DFT results

When Li₁₄Mn₂O₉ (space group P3̄, #147) is calculated with r2SCAN, the atomic volume is 9 Å^3/atom. We ran PBEsol on Ba₂SrIn₂As₂P₂ (space group Cm, #8) and found that its atomic volume is 28 Å^3/atom. We ran PBEsol on Zr₆C₂O (space group Pnnm, #58) and found that its atomic volume is 16 Å^3/atom. We ran r2SCAN+D3(BJ) on Mg₂Ag₂BiSb (space group Imma, #74) and found that its atomic volume is 22 Å^3/atom. When Zr₄TeSe₃ (space group Pmm2, #25) is calculated with r2SCAN, the atomic volume is 21 Å^3/atom. When SrPd₄Si₄ (space group I4/m, #87) is calculated with PBEsol, the atomic volume is 18 Å^3/atom. We ran PET-OMat-S (machine-learned potential) on CdHg4STe4 (space group Imm2) and found that its atomic volume is 35 Å^3/atom. When SrCa₃Ag₃Pd (space group Pmm2, #25) is calculated with r2SCAN, the atomic volume is 25 Å^3/atom.